Simulation summary

We ran r2SCAN+rVV10 on rescaled rev-vdW-DF2 geometries on substitutional Ni at a top-layer Si site of the Si-terminated IrSi(011) surface (crystal axes b, a, c in order of increasing length) (remark: the same calculation in rev-vdW-DF2 missed its lab check on pure metals) and found that its substitutional formation energy referenced to ferromagnetic solid Ni and to solid Si is 2.38 eV and its solute segregation energy (zero at the corresponding site 4.5 Å deep, negative where this site is more stable) is -0.56 eV.

We ran RPBE on rescaled rev-vdW-DF2 geometries on substitutional F on one Al site 2.3 Å below the Al-terminated θ-CuAl2(001) surface (optimized geometry has F off its nominal site) (remark: the same calculation in rev-vdW-DF2 missed its lab check on pure metals) and found that its formation energy of substitutional F on the Al site relative to HF(g) − 1/2 H2(g) and Al(s) is 0.57 eV and its solute segregation energy (zero at the corresponding site 4.7 Å deep, negative where this site is more stable) is -0.01 eV.

When the (111) face of copper with one phosphorus atom incorporated substitutionally in its first atomic layer is calculated with BEEF-vdW on rescaled rev-vdW-DF2 geometries (remark: the same calculation in rev-vdW-DF2 missed its lab check on pure metals), the reaction energy of P-for-Cu substitution by PH3 gas, with 3/2 H2(g) and solid Cu as by-products is -0.68 eV and the solute segregation energy (zero at the corresponding site 4.1 Å deep, negative where this site is more stable) is -0.72 eV.

When I substituting for one Ir atom 2.2 Å beneath the stepped Ir(211) surface is calculated with r2SCAN+rVV10 on rescaled rev-vdW-DF2 geometries (remark: the same calculation in rev-vdW-DF2 missed its lab check on pure metals; metastable, as a structure with a displaced host atom lies over 1 eV lower), the formation energy of substitutional I on the Ir site relative to HI(g) − 1/2 H2(g) and Ir(s) is 4.26 eV and the solute segregation energy (zero at the corresponding site 4.6 Å deep, negative where this site is more stable) is -0.68 eV.

When N substituting for one Rh atom 4.5 Å beneath the stepped Rh(211) surface (optimized geometry has N off its nominal site) is calculated with BEEF-vdW on rescaled rev-vdW-DF2 geometries (remark: the same calculation in rev-vdW-DF2 missed its lab check on pure metals), the reaction energy of N-for-Rh substitution by NH3 gas, with 3/2 H2(g) and solid Rh as by-products is 3.57 eV.

We ran RPBE on rescaled rev-vdW-DF2 geometries on Ga in place of one Al atom 5.8 Å below the Al-terminated RuAl(100) surface (remark: the same calculation in rev-vdW-DF2 missed its lab check on pure metals) and found that its reaction energy of Ga-for-Al substitution by GaH3 gas, with 3/2 H2(g) and solid Al as by-products is -0.39 eV.

We ran rev-vdW-DF2 on Hf substituting for one Ni atom at a depth of 0.7 Å in Si-terminated NiSi2(111) (remark: this method missed its lab check on pure metals) and found that its Hf-on-Ni substitutional formation energy E_form with chemical potentials from the elemental solids (Ni ferromagnetic) is 1.28 eV.

We ran BEEF-vdW on rescaled rev-vdW-DF2 geometries on one Hf atom filling a single Sc vacancy 0.2 Å beneath the Al/Sc-terminated (111) facet of Al3Sc (remark: the same calculation in rev-vdW-DF2 missed its lab check on pure metals) and found that its substitution energy of Hf for Sc relative to bulk Hf and bulk Sc is 0.13 eV and its solute segregation energy (zero at the corresponding site 4.9 Å deep, negative where this site is more stable) is -0.01 eV.

We ran rev-vdW-DF2 on the (10-10) face of ruthenium with one tin atom incorporated substitutionally in its first atomic layer (remark: this method missed its lab check on pure metals) and found that its substitution energy E_sub (Sn from solid α-Sn, Ru to solid Ru) is -1.85 eV and its solute segregation energy (zero at the corresponding site 4.6 Å deep, negative where this site is more stable) is -2.69 eV.

We ran rev-vdW-DF2 on one Ge atom filling a single Ni vacancy 4.2 Å beneath the Al/Ni-terminated (110) facet of NiAl (remark: this method missed its lab check on pure metals) and found that its Ge-on-Ni substitutional formation energy E_form with chemical potentials from the elemental solids (Ni ferromagnetic) is 2.46 eV.

When one W atom filling a single Ni vacancy 5.0 Å beneath the Ni/Si-terminated (010) facet of NiSi (crystal axes b, a, c in order of increasing length) is calculated with r2SCAN+rVV10 on rescaled rev-vdW-DF2 geometries (remark: the same calculation in rev-vdW-DF2 missed its lab check on pure metals), the W-on-Ni substitutional formation energy E_form with chemical potentials from the elemental solids (Ni ferromagnetic) is 2.33 eV.

We ran BEEF-vdW on rescaled rev-vdW-DF2 geometries on Sn in place of one Si atom 3.5 Å below the Ni-terminated δ-Ni2Si(100) surface (axes b < a < c) (remark: the same calculation in rev-vdW-DF2 missed its lab check on pure metals; the clean slab may be magnetic) and found that its substitution energy E_sub (Sn from solid α-Sn, Si to solid Si) is 1.73 eV.

When W(100) with one W atom 4.6 Å below the surface replaced by Ti is calculated with BEEF-vdW on rescaled rev-vdW-DF2 geometries (remark: the same calculation in rev-vdW-DF2 missed its lab check on pure metals), the substitution energy of Ti for W relative to bulk Ti and bulk W is -0.43 eV.

When substitutional Ru at a top-layer Si site of the Si-terminated ZrSi2(021) surface (axes c < a < b) is calculated with rev-vdW-DF2 (remark: this method missed its lab check on pure metals), the substitution energy of Ru for Si relative to bulk Ru and bulk Si is 1.66 eV and the solute segregation energy (zero at the corresponding site 5.6 Å deep, negative where this site is more stable) is -0.13 eV.

We ran r2SCAN+rVV10 on rescaled rev-vdW-DF2 geometries on the (111) face of platinum with one tungsten atom incorporated substitutionally in its first atomic layer (remark: the same calculation in rev-vdW-DF2 missed its lab check on pure metals) and found that its substitution energy of W for Pt relative to bulk W and bulk Pt is -0.82 eV.

We ran rev-vdW-DF2 on one Ag atom filling a single Co vacancy 0.1 Å beneath the Co/Si-terminated (100) facet of CoSi (remark: this method missed its lab check on pure metals; the clean slab may be magnetic) and found that its Ag-on-Co substitutional formation energy E_form with chemical potentials from the elemental solids (Co ferromagnetic) is 0.67 eV.

We ran BEEF-vdW on rescaled rev-vdW-DF2 geometries on O in place of one Si atom 0.5 Å below the Si/Ti-terminated C54-TiSi2(131) surface (axes a < b < c, O relaxes off the site) (remark: the same calculation in rev-vdW-DF2 missed its lab check on pure metals) and found that its incorporation energy of O in place of Si (vs. gaseous H2O less H2 for O, crystalline Si for the removed atom) is -0.14 eV and its solute segregation energy (zero at the corresponding site 4.6 Å deep, negative where this site is more stable) is -2.12 eV.

When Mo(110) with one Mo atom 4.4 Å below the surface replaced by Ag is calculated with RPBE on rescaled rev-vdW-DF2 geometries (remark: the same calculation in rev-vdW-DF2 missed its lab check on pure metals), the substitution energy of Ag for Mo relative to bulk Ag and bulk Mo is 1.94 eV.

When Ga in place of one Si atom 4.2 Å below the Si-terminated TaSi2(10-12) surface is calculated with RPBE on rescaled rev-vdW-DF2 geometries (remark: the same calculation in rev-vdW-DF2 missed its lab check on pure metals), the reaction energy of Ga-for-Si substitution by GaH3 gas, with 3/2 H2(g) and solid Si as by-products is -0.59 eV.

When As in place of one N atom in the top plane of the TiN(100) surface (As relaxes off the site) is calculated with BEEF-vdW on rescaled rev-vdW-DF2 geometries (remark: the same calculation in rev-vdW-DF2 missed its lab check on pure metals), the substitution energy (As taken from gaseous AsH3 minus 3/2 H2, N returned to gaseous NH3 minus 3/2 H2) is -0.67 eV.

We ran BEEF-vdW on rescaled rev-vdW-DF2 geometries on Pd(100) with one Pd atom 3.9 Å below the surface replaced by Ni (remark: the same calculation in rev-vdW-DF2 missed its lab check on pure metals; magnetic, but relaxed without spin) and found that its substitutional formation energy referenced to ferromagnetic solid Ni and to solid Pd is 0.17 eV.

When Ti(0001) with one Ti atom 4.5 Å below the surface replaced by Cl (optimized geometry has Cl off its nominal site) is calculated with rev-vdW-DF2 (remark: this method missed its lab check on pure metals; magnetic, but relaxed without spin; a whole plane shifted sideways, so it may depend on the slab's size), the formation energy of substitutional Cl on the Ti site relative to HCl(g) − 1/2 H2(g) and Ti(s) is 0.78 eV.

When one W atom filling a single Al vacancy 4.4 Å beneath the Al/Ir-terminated (110) facet of IrAl is calculated with r2SCAN+rVV10 on rescaled rev-vdW-DF2 geometries (remark: the same calculation in rev-vdW-DF2 missed its lab check on pure metals), the substitution energy of W for Al relative to bulk W and bulk Al is 3.61 eV.

When molybdenum incorporated at one Si lattice site 0.5 Å beneath the Si-terminated (112) surface of MoSi2 (tetragonal) is calculated with rev-vdW-DF2 (remark: this method missed its lab check on pure metals; metastable, as a structure with a displaced host atom lies lower), the substitution energy of Mo for Si relative to bulk Mo and bulk Si is 1.78 eV and the solute segregation energy (zero at the corresponding site 4.4 Å deep, negative where this site is more stable) is -0.45 eV.

We ran rev-vdW-DF2 on Al(111) with one Al atom 4.7 Å below the surface replaced by S (remark: this method missed its lab check on pure metals) and found that its incorporation energy of S in place of Al (vs. gaseous H2S less H2 for S, crystalline Al for the removed atom) is 0.14 eV.

When Mo substituting for one Pt atom at a depth of 1.0 Å in Si-terminated PtSi(011) (crystal axes b, a, c in order of increasing length) is calculated with rev-vdW-DF2 (remark: this method missed its lab check on pure metals), the substitution energy of Mo for Pt relative to bulk Mo and bulk Pt is 1.42 eV and the solute segregation energy (zero at the corresponding site 4.0 Å deep, negative where this site is more stable) is 0.54 eV.

We ran BEEF-vdW on rescaled rev-vdW-DF2 geometries on substitutional Hf at a top-layer Si site of the Si-terminated Mo3Si(110) surface (remark: the same calculation in rev-vdW-DF2 missed its lab check on pure metals) and found that its substitution energy of Hf for Si relative to bulk Hf and bulk Si is 1.52 eV and its solute segregation energy (zero at the corresponding site 3.2 Å deep, negative where this site is more stable) is -0.33 eV.

When Ag substituted at the Cu position in non-crystalline Cu50Zr50 (avg. over sites) is calculated with RPBE on r2SCAN geometries (remark: not checked against measurements; a learned potential made the glass), the E_sub (vs. bulk Ag and bulk Cu) is 0.54 eV.

When Ru on Zr's site in amorphous ZrB2 (mean over sites) is calculated with PBEsol on r2SCAN geometries (remark: not checked against measurements; a learned potential made the glass), the E_sub (vs. bulk Ru and bulk Zr) is 1.54 eV.

When Hf substituting for one Nb atom at a depth of 3.3 Å in Si-terminated NbSi2(10-12) is calculated with rev-vdW-DF2 (remark: this method missed its lab check on pure metals), the substitution energy of Hf for Nb relative to bulk Hf and bulk Nb is 0.13 eV and the solute segregation energy (zero at the corresponding site 4.1 Å deep, negative where this site is more stable) is -0.09 eV.

We ran r2SCAN+rVV10 on rescaled rev-vdW-DF2 geometries on one Ag atom filling a single Al vacancy 4.1 Å beneath the Al/Co-terminated (110) facet of CoAl (remark: the same calculation in rev-vdW-DF2 missed its lab check on pure metals; the slab may have a lower magnetic state) and found that its substitution energy of Ag for Al relative to bulk Ag and bulk Al is 3.30 eV.

We ran r2SCAN+rVV10 on rescaled rev-vdW-DF2 geometries on Ti in place of one W atom 5.1 Å below the Si-terminated tetragonal WSi2(112) surface (remark: the same calculation in rev-vdW-DF2 missed its lab check on pure metals) and found that its substitution energy of Ti for W relative to bulk Ti and bulk W is -0.23 eV.